DFT results

PBEsol + Kubo-Greenwood run on TiSi (titanium monosilicide) (Pnma, #62), Ti randomly substituted for Si, 3.1 per 100 lattice sites, or 6% of the Si sites, atoms at rest, averaged over directions (remark: not checked against measurements; may be somewhat high, as the method gives the perfect crystal a resistivity too; the host has few or slow carriers, so it may be off severalfold; run without spin, though such a defect may be magnetic) finished: ρ_res = 157 μΩ·cm, specific residual resistivity of the defects ρ0/c = 50 μΩ cm per % of sites
r2SCAN + Kubo-Greenwood on PBEsol geometries run on AlMo₃ (Pm-3n, #223), Mo randomly substituted for Al, 3.1 per 100 lattice sites, or 12% of the Al sites, atoms at rest, averaged over directions (remark: not checked against measurements) finished: ρ_res = 85.4 μΩ·cm, specific residual resistivity of the defects ρ0/c = 27 μΩ cm per % of sites
r2SCAN + Kubo-Greenwood on PBEsol geometries run on AlPd (P2₁3, #198), random vacancies on the Al sublattice, 6.2 per 100 lattice sites, or 12% of the Al sites, atoms at rest, averaged over directions (remark: not checked against measurements) finished: ρ_res = 68.1 μΩ·cm, specific residual resistivity of the defects ρ0/c = 11 μΩ cm per % of sites
PBEsol + Kubo-Greenwood run on AlCu₃ (Pmmn, #59), antisite mixing between the sublattices, long-range order parameter 0.00, where 1 is ordered and 0 random, atoms at rest, averaged over directions (remark: not checked against measurements; over 15% unsure, as the sampled cells differ) finished: ρ_res = 23.7 μΩ·cm
LDA + Kubo-Greenwood on PBEsol geometries run on FeSi₂ (iron disilicide) (P4/mmm, #123), random vacancies on the Fe sublattice, 6.2 per 100 lattice sites, or 19% of the Fe sites, atoms at rest, averaged over directions (remark: not checked against measurements; may be somewhat high, as the method gives the perfect crystal a resistivity too; the host has few or slow carriers, so it may be off severalfold) finished: ρ_res = 201 μΩ·cm, specific residual resistivity of the defects ρ0/c = 32 μΩ cm per % of sites
LDA + Kubo-Greenwood on PBEsol geometries run on Al₂Y in amorphous form, melt-quenched, atoms at rest (remark: the same calculation in r2SCAN missed its lab check on glasses; a learned potential made the glass) finished: electrical resistivity in the T → 0 limit = 168 μΩ·cm
r2SCAN + Kubo-Greenwood on PBEsol geometries run on Ni₂Si (dinickel silicide) (Pnma, #62), oxygen atoms inserted at random interstitial positions, 6.2 per 100 lattice sites, atoms at rest, averaged over directions (remark: not checked against measurements) finished: ρ_res = 128 μΩ·cm, specific residual resistivity of the defects ρ0/c = 20 μΩ cm per % of sites
PBEsol + Kubo-Greenwood run on RuAl (ruthenium aluminide) (Pm-3m, #221), random vacancies on the Ru sublattice, 11.8 per 100 lattice sites, or 24% of the Ru sites, atoms at rest, averaged over directions (remark: not checked against measurements) finished: ρ_res = 74.6 μΩ·cm, specific residual resistivity of the defects ρ0/c = 6.3 μΩ cm per % of sites
LDA + Kubo-Greenwood on PBEsol geometries run on HfSi₂ (hafnium disilicide) (Cmcm, #63), random vacancies on the Hf sublattice, 5.9 per 100 lattice sites, or 18% of the Hf sites, atoms at rest, averaged over directions (remark: not checked against measurements) finished: ρ_res = 131 μΩ·cm, specific residual resistivity of the defects ρ0/c = 22 μΩ cm per % of sites
r2SCAN + Kubo-Greenwood on PBEsol geometries run on Mo (Im-3m), randomly placed Si atoms on Mo sites, 3.0 per 100 lattice sites, atoms at rest, averaged over directions (remark: not checked against measurements) finished: ρ_res = 20.2 μΩ·cm, specific residual resistivity of the defects ρ0/c = 6.7 μΩ cm per % of sites
PBEsol + Kubo-Greenwood run on W (tungsten) (Im-3m, #229), Al randomly substituted for W, 12.0 per 100 lattice sites, atoms at rest, averaged over directions (remark: not checked against measurements; spin-orbit coupling, which is left out, would probably raise it) finished: ρ_res = 108 μΩ·cm, specific residual resistivity of the defects ρ0/c = 9.0 μΩ cm per % of sites
r2SCAN + Kubo-Greenwood on PBEsol geometries run on IrSi (iridium monosilicide) (Pnma, #62), oxygen atoms inserted at random interstitial positions, 3.0 per 100 lattice sites, atoms at rest, averaged over directions (remark: not checked against measurements; part may come from the host's own distortion) finished: ρ_res = 218 μΩ·cm, specific residual resistivity of the defects ρ0/c = 73 μΩ cm per % of sites
LDA + Kubo-Greenwood on PBEsol geometries run on NbSi₂ (niobium disilicide) (P6₂22, #180), oxygen atoms inserted at random interstitial positions, 12.2 per 100 lattice sites, atoms at rest, averaged over directions (remark: not checked against measurements) finished: ρ_res = 280 μΩ·cm, specific residual resistivity of the defects ρ0/c = 23 μΩ cm per % of sites
r2SCAN + Kubo-Greenwood on PBEsol geometries run on TiSi₂ (titanium disilicide) (Cmcm, #63), oxygen atoms inserted at random interstitial positions, 12.1 per 100 lattice sites, atoms at rest, averaged over directions (remark: not checked against measurements; a cell changed shape, which a film might not allow) finished: ρ_res = 171 μΩ·cm, specific residual resistivity of the defects ρ0/c = 14 μΩ cm per % of sites
LDA + Kubo-Greenwood on PBEsol geometries run on NiSi (nickel monosilicide) (Pnma, #62), Pt randomly substituted for Ni, 3.1 per 100 lattice sites, or 6% of the Ni sites, atoms at rest, averaged over directions (remark: not checked against measurements; the extrapolation to zero broadening is over 20% unsure) finished: ρ_res = 6.9 μΩ·cm, specific residual resistivity of the defects ρ0/c = 2.2 μΩ cm per % of sites
r2SCAN + Kubo-Greenwood on PBEsol geometries run on VSi2 (P6222), antisite disorder, long-range order parameter 0.90, where 1 is ordered and 0 random, atoms at rest, averaged over directions (remark: not checked against measurements; the host has few or slow carriers, so it may be off severalfold) finished: ρ_res = 152 μΩ·cm
r2SCAN + Kubo-Greenwood on PBEsol geometries run on CaSi2 (R-3m), randomly placed Ca atoms on Si sites, 6.1 per 100 lattice sites, or 9% of the Si sites, atoms at rest, averaged over directions (remark: not checked against measurements; the true value may be far higher, owing to localization; the lattice partly rebuilt itself on relaxing; a cell changed shape, which a film might not allow) finished: ρ_res = 494 μΩ·cm, specific residual resistivity of the defects ρ0/c = 82 μΩ cm per % of sites
r2SCAN + Kubo-Greenwood on PBEsol geometries run on Ta₂N (ditantalum nitride) (P-3m1, #164), Cu randomly substituted for Ta, 3.0 per 100 lattice sites, or 5% of the Ta sites, atoms at rest, averaged over directions (remark: not checked against measurements) finished: ρ_res = 51.0 μΩ·cm, specific residual resistivity of the defects ρ0/c = 17 μΩ cm per % of sites
r2SCAN + Kubo-Greenwood on PBEsol geometries run on TiAl (titanium aluminide) (P4/mmm, #123), antisite mixing between the sublattices, long-range order parameter 0.75, where 1 is ordered and 0 random, atoms at rest, averaged over directions (remark: not checked against measurements) finished: ρ_res = 133 μΩ·cm
r2SCAN + Kubo-Greenwood on PBEsol geometries run on Mo3Si (Pm-3n), randomly placed Si vacancies, 12.0 per 100 lattice sites, or 48% of the Si sites, atoms at rest, averaged over directions (remark: not checked against measurements) finished: ρ_res = 88.8 μΩ·cm, specific residual resistivity of the defects ρ0/c = 7.4 μΩ cm per % of sites
r2SCAN + Kubo-Greenwood on PBEsol geometries run on Rh (Fm-3m), randomly placed Si atoms on Rh sites, 2.9 per 100 lattice sites, atoms at rest, averaged over directions (remark: not checked against measurements) finished: ρ_res = 10.1 μΩ·cm, specific residual resistivity of the defects ρ0/c = 3.5 μΩ cm per % of sites
r2SCAN + Kubo-Greenwood on PBEsol geometries run on AlCu (C2/m, #12), Al randomly substituted for Cu, 12.0 per 100 lattice sites, or 24% of the Cu sites, atoms at rest, averaged over directions (remark: not checked against measurements) finished: ρ_res = 47.9 μΩ·cm, specific residual resistivity of the defects ρ0/c = 4.0 μΩ cm per % of sites
r2SCAN + Kubo-Greenwood on PBEsol geometries run on Ti₃Al (trititanium aluminide) (P6₃/mmc, #194), random vacancies on the Ti sublattice, 6.2 per 100 lattice sites, or 8% of the Ti sites, atoms at rest, averaged over directions (remark: not checked against measurements; unreliable and perhaps mostly an artifact, as the method gives even the perfect crystal a sizable resistivity; the host has few or slow carriers, so it may be off severalfold) finished: ρ_res = 191 μΩ·cm, specific residual resistivity of the defects ρ0/c = 31 μΩ cm per % of sites
PBEsol + Kubo-Greenwood run on Al₂Ca (Fd-3m, #227), Al randomly substituted for Ca, 5.9 per 100 lattice sites, or 18% of the Ca sites, atoms at rest, averaged over directions (remark: not checked against measurements) finished: ρ_res = 32.2 μΩ·cm, specific residual resistivity of the defects ρ0/c = 5.5 μΩ cm per % of sites
PBEsol + Kubo-Greenwood run on TaN (tantalum mononitride) (Fm-3m, #225), Cl randomly substituted for N, 2.9 per 100 lattice sites, or 6% of the N sites, atoms at rest, averaged over directions (remark: not checked against measurements; may be somewhat high, as the method gives the perfect crystal a resistivity too; the perfect host distorts too; part may come from the host's own distortion) finished: ρ_res = 69.2 μΩ·cm, specific residual resistivity of the defects ρ0/c = 24 μΩ cm per % of sites
PBEsol + Kubo-Greenwood run on W₅₄Si₃₆N₁₀ in amorphous form, melt-quenched, atoms at rest (remark: the same calculation in r2SCAN missed its lab check on glasses; a learned potential made the glass) finished: electrical resistivity in the T → 0 limit = 194 μΩ·cm
PBEsol + Kubo-Greenwood run on Al₃Sc (scandium trialuminide) (Pm-3m, #221), Sc randomly substituted for Al, 12.0 per 100 lattice sites, or 16% of the Al sites, atoms at rest, averaged over directions (remark: not checked against measurements) finished: ρ_res = 119 μΩ·cm, specific residual resistivity of the defects ρ0/c = 9.9 μΩ cm per % of sites
r2SCAN + Kubo-Greenwood on PBEsol geometries run on Mo₂N (dimolybdenum nitride) (I4₁/amd, #141), random vacancies on the Mo sublattice, 6.2 per 100 lattice sites, or 9% of the Mo sites, atoms at rest, averaged over directions (remark: not checked against measurements; the perfect host distorts too; even the perfect host changes shape in PBEsol, so it may not keep this structure) finished: ρ_res = 144 μΩ·cm, specific residual resistivity of the defects ρ0/c = 23 μΩ cm per % of sites
r2SCAN + Kubo-Greenwood on PBEsol geometries run on PtSi (Pnma), antisite disorder, long-range order parameter 0.76, where 1 is ordered and 0 random, atoms at rest, averaged over directions (remark: not checked against measurements; the perfect host distorts too; part may come from the host's own distortion; the lattice partly rebuilt itself on relaxing; a cell changed shape, which a film might not allow) finished: ρ_res = 213 μΩ·cm
PBEsol + Kubo-Greenwood run on AlPt (P2₁3, #198), Pt randomly substituted for Al, 6.2 per 100 lattice sites, or 12% of the Al sites, atoms at rest, averaged over directions (remark: not checked against measurements; the host has few or slow carriers, so it may be off severalfold; spin-orbit coupling, which is left out, would probably raise it) finished: ρ_res = 101 μΩ·cm, specific residual resistivity of the defects ρ0/c = 16 μΩ cm per % of sites
PBEsol + Kubo-Greenwood run on HfN (Fm-3m), randomly placed Si atoms on Hf sites, 12.0 per 100 lattice sites, or 24% of the Hf sites, atoms at rest, averaged over directions (remark: not checked against measurements; the lattice partly rebuilt itself on relaxing; not fully relaxed) finished: ρ_res = 168 μΩ·cm, specific residual resistivity of the defects ρ0/c = 14 μΩ cm per % of sites
LDA + Kubo-Greenwood on PBEsol geometries run on Ir (Fm-3m), randomly placed P atoms on Ir sites, 2.9 per 100 lattice sites, atoms at rest, averaged over directions (remark: not checked against measurements; spin-orbit coupling, which is left out, would probably raise it) finished: ρ_res = 14.5 μΩ·cm, specific residual resistivity of the defects ρ0/c = 5.0 μΩ cm per % of sites